DFT results

Ru5Rh2Al7 (P2/m), Ag substituting for Ru (site 2 of 3), 1 in 10
functional: PET-MAD-S 1.6 (machine-learned potential)
substitution energy: 0.62 eV

Au1 Rh3 Zn4 (Pmmm), Li_Zn defect (next to 4 Au and 4 Rh), 1 in 16
functional: MACE-MPA-0 (machine-learned potential)
substitution energy: -0.02 eV

Hg3 S7 Zn4 (I-4m2), Te_S defect (site 2 of 4), 1 in 14
functional: GGA-PBEsol
substitution energy: 0.79 eV

tetragonal BTO, Sc_Ti defect, 1 in 8
functional: HSE
remark: doubtful: it includes the strain energy of another functional's geometry
substitution energy: 2.05 eV

double perovskite strontium aluminum tantalate (Fm-3m), H_O defect, 1 in 24
functional: MACE-MPA-0 (machine-learned potential)
substitution energy: 4.62 eV

Cu8 Ni1 (I4/mmm), Li_Cu defect (next to 10 Cu and 2 Ni), 1 in 24
functional: GGA-PBEsol
substitution energy: -0.04 eV

Bi2 O9 Si3 (P63/m), Gd_Bi defect, 1 in 4
functional: r²SCAN
remark: doubtful: it includes the strain energy of another functional's geometry
substitution energy: -5.88 eV

In3Te4 (R-3m), B substituting for Te (3-fold site), 1 in 16
functional: PET-MAD-S 1.6 (machine-learned potential)
remark: doubtful: it includes the strain energy of another functional's geometry
substitution energy: 3.55 eV

Au1 In1 Lu1 (P31m), Cd_Au defect (next to 3 In and 6 Lu), 1 in 9
functional: r²SCAN
substitution energy: 1.36 eV

ScGeSb3Te7 (P3m1), Cl substituting for Te (site 6 of 7), 1 in 28
functional: r²SCAN
remark: doubtful: it includes the strain energy of another functional's geometry
substitution energy: -0.32 eV

LiCoSO4F (P-1), Mn substituting for Co (site 1 of 2), 1 in 4
functional: GGA-PBEsol
substitution energy: -1.74 eV

wurtzite-stannite Ag2HgSnS4, substitutional vanadium impurity at the Sn site, 1 in 4
functional: PET-OMat-S (machine-learned potential)
substitution energy: -0.93 eV

Hf1 N3 Y2 (I4/mmm), Ta_Y defect, 1 in 10
functional: r²SCAN
substitution energy: 1.94 eV

Ge1 Pd1 Pt1 (P63mc), As_Ge defect, 1 in 12
functional: HSE
remark: doubtful: it includes the strain energy of another functional's geometry
substitution energy: 0.46 eV

As1 La2 O2 Sb1 Zn2 (P4mm), Cd_Zn defect, 1 in 8
functional: r²SCAN
substitution energy: 0.29 eV

Ga2 In4 La1 Pd1 (P4/mmm), Cd_In defect, 1 in 16
functional: r2SCAN+SOC
remark: doubtful: it includes the strain energy of another functional's geometry
substitution energy: 0.07 eV

In4N3As (Pmm2), Si substituting for In (next to 2 N), 1 in 16
functional: MACE-MPA-0 (machine-learned potential)
substitution energy: -0.86 eV

CrB-type nickel monoboride, Ge_Ni defect, 1 in 12
functional: HSE
remark: doubtful: it includes the strain energy of another functional's geometry
substitution energy: 4.16 eV

Se12 Ta7 (C2/m), P_Se defect (site 2 of 4), 1 in 24
functional: rVV10
substitution energy: 0.24 eV

As1 Cu1 In2 S2 (I-4m2), Se_S defect, 1 in 10
functional: HSE
substitution energy: 0.04 eV

hexagonal perovskite Ba5Nb4O15, Na_Ba defect (site 3 of 3), 1 in 5
functional: HSE
remark: doubtful: it includes the strain energy of another functional's geometry
substitution energy: 5.87 eV

Ag2 Mg1 Se4 Sn1 (I-4), Hg_Ag defect (site 2 of 2), 1 in 8
functional: PET-OMAD-S (machine-learned potential)
substitution energy: 0.14 eV

2H-TaS2 (P63/mmc), Sn substituting for Ta, 1 in 8
functional: r²SCAN
remark: doubtful: it includes the strain energy of another functional's geometry
substitution energy: 4.22 eV

tetragonal spinel ZnV2O4, Ni_V defect, 1 in 8
functional: GGA-PBEsol
remark: not the ground state
substitution energy: 2.89 eV